Calculated properties

r2SCAN+rVV10 run on short-circuited metal-insulator-metal stack (metal: Cu(111), insulator: wurtzite Al₀.₇₅Y₀.₂₅N(0001)), t = 8 cation layers, ordered zigzag chains of minority cations, fcc Cu strained to film, monodomain, abrupt interfaces, layers numbered along +P (remark: not checked against measurements) finished: out-of-plane polar cation–anion displacement δ_z in cation plane 7 = 0.57 Å, out-of-plane polar cation–anion displacement δ_z in cation plane 8 = 0.61 Å
LAK on r2SCAN geometries run on non-crystalline In–Ga–Zn oxide with [In]:[Ga]:[Zn] = 1:3:2, O atom (bonded to 3 Ga; 2.80 Å from the defect) at an O vacancy (charge 0; the missing O was bonded to 1 In and 3 Ga; nearest metals Ga at 1.4 Å, Ga at 1.5 Å, Ga at 2.4 Å, In at 2.4 Å and Ga at 3.2 Å) (remark: such values missed their lab check; a learned potential made the glass) finished: ¹⁷O quadrupolar coupling constant C_Q = 5.28 MHz